{"formula": "BaSr2Al6", "sg": "P6/mmm, #191", "xc": "r2SCAN", "density of states at the Fermi level [per eV per atom]": 0.48}
{"formula": "Pd2ZrTe4", "sg": "Cmcm", "xc": "r2SCAN", "density of states at the Fermi level [per eV per atom]": 0.27}